First-principles data

zinc-blende boron monophosphide, -1.6% uniaxial strain along [001]; optB88-vdW; energy relative to the unstrained cell: 2.979 meV/atom; uniaxial stress, positive in tension: -4.934 GPa
ordered CaSe0.25Te0.75 in Cmmm, -1.5% uniaxial strain along [010]; DFT-PBEsol; energy relative to the unstrained cell: 2.103 meV/atom; uniaxial stress, positive in tension: -1.559 GPa
HfSn4S6Se4 in P3m1, -0.75% biaxial strain in the (0001) plane; PET-OMat-S+D3(BJ) (machine-learned potential); energy relative to the unstrained cell: 1.215 meV/atom; mean in-plane stress, positive in tension: -1.107 GPa
Cu3Sn4 in C2/m, +3.38% shear strain between [100] and [010]; PET-OMat-S (machine-learned potential); energy relative to the unstrained cell: 1.447 meV/atom; shear stress: 0.663 GPa
Rb3NbSeTe3 in R3m, +1.2% biaxial strain in the (0001) plane; DFT (LDA); energy relative to the unstrained cell: 0.652 meV/atom; mean in-plane stress, positive in tension: 0.288 GPa
shcherbinaite (vanadia), +1% biaxial strain in the (001) plane; MACE-MPA-0 (machine-learned potential) (remark: doubtful: it relaxed to a cell whose proportions differ from the given one's by over 8%); energy relative to the unstrained cell: 1.945 meV/atom; mean in-plane stress, positive in tension: 2.178 GPa
fcc aluminium, -2.4% uniaxial strain along [111]; MEAM (force field); energy relative to the unstrained cell: 2.531 meV/atom; uniaxial stress, positive in tension: -2.027 GPa
K5H4F in R-3m, +1.2% shear strain between [0001] and [11-20]; r2SCAN+D3(BJ); energy relative to the unstrained cell: 0.143 meV/atom; shear stress: 0.182 GPa
Ba2SeH2 in I4/mmm, +1% biaxial strain in the (100) plane; PET-OMat-S+D3(BJ) (machine-learned potential); energy relative to the unstrained cell: 1.160 meV/atom; mean in-plane stress, positive in tension: 0.774 GPa
ScAlN2 in R3m, -1% biaxial strain in the (11-20) plane; DFT-r2SCAN; energy relative to the unstrained cell: 2.842 meV/atom; mean in-plane stress, positive in tension: -3.412 GPa
InAl3AsSb3 in Cm, +1% biaxial strain in the (001) plane; DFT-r2SCAN; energy relative to the unstrained cell: 1.823 meV/atom; mean in-plane stress, positive in tension: 0.992 GPa
TaNbCuAl3 in R3m, -1% uniaxial strain along [1-100]; PET-MAD-S 1.6 (machine-learned potential); energy relative to the unstrained cell: 1.227 meV/atom; uniaxial stress, positive in tension: -2.727 GPa
pyrochlore Lu2Ti2O7 in Fd-3m, -0.5% biaxial strain in the (001) plane; PET-OMat-S (machine-learned potential); energy relative to the unstrained cell: 0.712 meV/atom; mean in-plane stress, positive in tension: -1.997 GPa
ordered Mg0.4Cd0.6S in R3m, +1.5% biaxial strain in the (0001) plane, other dimensions held; MS1; energy relative to the unstrained cell: 3.993 meV/atom; mean in-plane stress, positive in tension: 1.918 GPa
BaSrCu2S2F2 in P4mm, +1.2% shear strain between [110] and [001]; DFT-PBEsol; energy relative to the unstrained cell: 0.316 meV/atom; shear stress: 0.490 GPa
PdIn2 in I4/mcm, -0.8% biaxial strain in the (100) plane; MACE-MPA-0 (machine-learned potential); energy relative to the unstrained cell: 0.767 meV/atom; mean in-plane stress, positive in tension: -0.738 GPa